When gallium at the silicon position (Ga_Si) in SrAg₂SiTe₄ (space group I222) (1 in 4) is calculated with vdW-DF3-opt2, the theoretical E_gap (HOMO-LUMO) is 0.000 eV.

When silver at the copper position (Ag_Cu) in CuBC₄N₄ (space group P-43m) (1 in 4) is calculated with DFT (r2SCAN), the lattice constant a is 5.468 Å, the average distance from the dopant site to its 4 nearest neighbors is 2.216 Å and the relative change in volume per atom is 4.653 %.

We ran DFT (PBEsol) on the (11-20) surface of MgCd2HgTe4 (space group P3m1) (6.9 Å film) and found that its E_vac − E_CBM is 3.72 eV.

We ran MS1 on the (100) facet of HfO₂ (space group Pmn2₁) (8.5 Å film) and found that its theoretical VBM–CBM gap is 3.42 eV. When bulk HfO2 (monoclinic, P21/c) is measured, the band gap is 6.0 eV (approximate).

When niobium at the germanium position (Nb_Ge) in chalcopyrite CdGeP₂ (1 in 8) is calculated with PET-OMat-S (machine-learned potential), the energy of substitution is 0.19 eV.

When the (110) facet of Sn₂GeSi (space group I-42d) (4.3 Å film, hydrogen-capped) is calculated with hybrid DFT (HSE06), the theoretical VBM–CBM gap is 2.38 eV.

When the (11-20) facet of CaMg₂PBi (space group P3m1) (8.9 Å film) is calculated with DFT (PBEsol), the E_surf is 0.66 J/m2.

When Al₇InB₂N₄As₆ (space group Pm) is calculated with DFT (PBEsol), the formation energy is -0.36 eV per atom.